Computed values

Q: What does DFT (r2SCAN) give for CsRbAu2Cl2F4 (Cm)?
A: The average distance between Cs and its 9 nearest neighbours is 3.292 Å and the average distance between Rb and its 9 nearest neighbours is 3.166 Å.